Calculated properties

Crystal  Space group  Case  Theory  Remark  Result
surface of amorphous HfO2, initially bare, where 7.5 O per nm² are each replaced by 2 F  -  recoil ejection of HfF from the surface, outward-normal kick to the whole HfF group, 1 Hf-O and 5 Hf-F bonds to the surface, Hf 2.21 Å below the highest atom, 1.19 nm² cell, 0 K  r2SCAN meta-GGA  not checked against measurements; a learned potential made the glass  E_removal (neutral HfF to infinite separation, unrelaxed) 21.86 eV
substitutional tantalum on an ruthenium site in a-Ru80P20  -  averaged over the different sites  PBEsol on r2SCAN geometries  the same calculation in r2SCAN missed its lab check; a learned potential made the glass; sites were chosen for an easy hop of the host's atom  vacancy-mechanism activation energy referenced to Ru self-diffusion, ΔE_m − E_b with E_b positive for attraction -0.68 eV
4H-SiC  -  O–P complex (OC–PSi), 4H polytype, charge +2, Cs symmetry, atom: the defect's P, with 3 C as neighbours  r2SCAN meta-GGA  -  largest wavenumber from the one-atom partial Hessian (rest of the lattice frozen) 518 cm⁻¹; Einstein wavenumber along the intermediate principal axis (all other atoms fixed) 518 cm⁻¹; lowest principal Einstein frequency of the atom with the rest of the lattice held fixed 334 cm⁻¹
sphalerite ZnTe  -  O substituting for Te (OTe), charge q = 0, with off-site relaxation of O, n_def = 1×10²⁰ cm⁻³  PBEsol (partly with r2SCAN force constants) + T-matrix and Boltzmann transport  the same calculation in r2SCAN missed its lab check  average inverse relaxation time for phonon-defect scattering at 0.5 THz 0.68 ns⁻¹; average inverse relaxation time for phonon-defect scattering at 1 THz 34 ns⁻¹; average inverse relaxation time for phonon-defect scattering at 1.5 THz 46 ns⁻¹; average inverse relaxation time for phonon-defect scattering at 2 THz 74 ns⁻¹
[Ga(C6H6NO6)(H2O)2]⁰(aq)  -  octahedral, singlet, ligand bound by 1 amine N and 3 carboxyl O; ligand, in any protonation state: nitrilotriacetate  B3LYP-D4/C-PCM with no outer waters  -  minimum Ga–O_carboxyl bond distance 1.950 Å; maximum bond length d(Ga–O) to the ligand's carboxyl oxygen 1.962 Å; Ga–N_amine bond distance 2.116 Å; shortest bond distance between gallium and an aqua ligand 2.000 Å; longest Ga–O(aqua) distance 2.073 Å
alpha-Al2O3  -  Mn interstitial defect (Mn_i), defect charge +3, spin magnetic moment 2 μ_B  PBEsol (partly with r2SCAN force constants) + T-matrix  not checked against measurements; the defect's scattering is probably a little low; a charged defect's resonance can depend on the cell's size; leaves out scattering by the defect's spin or reorientation  lowest resonance frequency of phonon scattering from scattering phase shifts, sharp and broad resonances alike 6.3 THz
rhombohedral LiNbO3  R3c, No. 161  Er substituting for Nb (ErNb)  r2SCAN meta-GGA  this charge state isn't settled  Bader charge on Er for defect charge state q = +3 2.22 e; Bader charge on Er for defect charge state q = +2 2.21 e
Ca single atom + V_S(top) + V_S(bottom), nearest pair, in free-standing 1T-SnS2 monolayer  -  -  RPBE on r2SCAN+rVV10 geometries  the same calculation in r2SCAN+rVV10 missed its lab check  adsorption energy at the most stable site, relative to the isolated atom (positive = bound) 3.97 eV; lowest-energy-site energy with respect to an adatom on the pristine monolayer -0.68 eV
ordered Mg0.5Zn0.5Se  P-4m2, No. 115  Bi substituting for Mg (BiMg), ordered alloy  DD-RSH-CAM  this charge state isn't settled  d_min(Bi–Se), q = +2 2.71 Å; Δr(Bi) from the lattice site, q = +2 0.01 Å
amorphous indium gallium oxide with an atomic In:Ga ratio of 1:2  -  14 O atoms (those within 4 Å of the defect) at an O vacancy holding one H (charge +1; as H on metal; the missing O was bonded to 2 Ga; nearest metals Ga at 1.8 Å, Ga at 2.0 Å, Ga at 2.7 Å, In at 3.3 Å and In at 3.6 Å)  r2SCAN meta-GGA  not checked against measurements; a learned potential made the glass; without the cell's charged background, about 0.2 eV higher per unit of positive charge  mean initial-state chemical shift in O 1s binding energy with respect to the same sites in the defect-free host 0.16 eV
ferroelectric Pca2_1 ZrO2(001) film sandwiched between N-terminated WN(0001) electrodes under short-circuit conditions  -  single-domain slab with 8 cation planes, WN in the NiAs structure strained to fit it, atomically abrupt interfaces, polarization measured from the cubic fluorite structure  RPBE on r2SCAN+rVV10 geometries  not checked against measurements; the electrode is strained by up to 6.8%; an electrode reconstructed  out-of-plane E-field in the film (negative if depolarizing) 11.5 MV/cm
NH2/NH-terminated β-Si3N4(0001) with 6.0 NH2 nm⁻² and 6.0 NH nm⁻²  -  C atom (in a molecule with no bond to the surface; bonded to 2 C and Si) of intact adsorbed SiPh(OMe)3, areal coverage of 0.67 per square nanometer  r2SCAN on r2SCAN+rVV10 geometries  less sure, as electrons probably drifted into a level that the hole pulls down  C Bader charge (core-hole state, incl. hole charge) -1.50 e; Bader electrons gained by the adsorbate upon core-hole creation (overestimates the charge transfer) 0.08
gas-phase reaction AlMe2(SiH3) → AlMe2 + SiH3  -  -  a collision-limit estimate on CCSD(T)//PBE0-D3(BJ)  not checked against measurements  log10 of an upper bound on the high-pressure rate constant in s⁻¹ at 200 °C -15.0; log10 of an upper bound on the high-pressure rate constant in s⁻¹ at 300 °C -9.4; log10 of an upper bound on the high-pressure rate constant in s⁻¹ at 400 °C -5.4
amorphous indium zinc oxide with an atomic In:Zn ratio of 5:1  -  O atom (neighbours Zn at 2.01 Å (which has 3 O), In at 2.05 Å (6 O), Zn at 2.09 Å (4 O), In at 2.18 Å (6 O); 2.76 Å from the defect) at an O vacancy (charge 0; the missing O was bonded to 1 In and 2 Zn; nearest metals Zn at 1.6 Å, Zn at 1.6 Å, In at 1.8 Å, In at 3.1 Å and In at 3.6 Å)  HSE06 on r2SCAN geometries  such values missed their lab check; a learned potential made the glass  ¹⁷O quadrupolar coupling constant C_Q 3.14 MHz; quadrupolar asymmetry parameter η_Q 0.80
Ni(PF3)4* → Ni(PF3)3* + PF3* over NiSi(111) terminated by Ni and Si, I precoverage 3.9 nm⁻²  -  1.54 nm² of surface per periodic cell  harmonic transition-state theory on RPBE//rev-vdW-DF2  may be too fast, as any rise to the separated fragments isn't counted; the reactant is unbound in this method, so this means little  log10(k_f/s⁻¹) at 200 °C 2.1; log10(k_f/s⁻¹) at 300 °C 4.2; log10(k_f/s⁻¹) at 400 °C 5.7
gaseous RuO(CH3CH(CH3)O)F3  -  -  PBE0-D3(BJ)//ωB97X-D3(BJ)  -  singlet–triplet gap (E_T − E_S) 15.9 kJ mol⁻¹